DFT (PBEsol) run on Cd2OSe (110) in I-42d, 5.9 Å film finished: surface energy = 0.5 J/m2
r2SCAN meta-GGA run on BaSrPt in P3m1, (11-20) surface, 11.0 Å film finished: surface energy = 0.6 J/m2
DFT (PBEsol) run on pyrite-type PbO2 in Pa-3, (001) surface, 8.1 Å film finished: surface energy = 1.0 J/m2
DFT (PBEsol) run on RbBrF2 (11-20) in R-3m, 6.8 Å film finished: surface energy = 0.1 J/m2
HSE06 hybrid DFT run on ordered Cd0.75Hg0.25Te (11-20) in P3m1, 11.5 Å film finished: surface energy = 0.2 J/m2
DFT-LDA run on KInS (001) in Cmcm, 9.0 Å film (remark: doubtful: it includes the strain energy of another functional's geometry) finished: surface energy = 0.3 J/m2
TM run on Hf2Ni (100) in I4/mcm, 9.5 Å film (remark: doubtful: it includes the strain energy of another functional's geometry) finished: surface energy = 2.6 J/m2
optB88-vdW run on PtSnSe (100) in Pca21, 6.3 Å film (remark: doubtful: it includes the strain energy of another functional's geometry) finished: surface energy = 1.1 J/m2
r2SCAN meta-GGA run on CuMnBiSe3 (100) in P21/m, 15.1 Å film (remark: not the ground state) finished: surface energy = 0.2 J/m2
DFT (PBEsol) run on BaGaTaO5 (010) in C2/c, 9.4 Å film finished: surface energy = 2.0 J/m2
DFT (PBEsol) run on BaPtIn3 (100) in P4/nmm, 9.6 Å film finished: surface energy = 0.8 J/m2
HSE06 hybrid DFT run on Pd5Sn (110) in Cmme, 6.8 Å film (remark: doubtful: it includes the strain energy of another functional's geometry) finished: surface energy = 1.3 J/m2
vdW-DF-C09 run on CdGeN2 (110) in I-42d, 3.5 Å film (remark: doubtful: it includes the strain energy of another functional's geometry) finished: surface energy = 1.7 J/m2
PET-MAD-S 1.6 (machine-learned potential) run on In3BiTe4 (100) in I4/mmm, 9.4 Å film finished: surface energy = 0.2 J/m2
r2SCAN meta-GGA run on Ga2AlBAs4 (010) in Cm, 9.6 Å film finished: surface energy = 0.7 J/m2
DFT (PBEsol) run on NbPd (101) in P4/mmm, 6.9 Å film finished: surface energy = 2.2 J/m2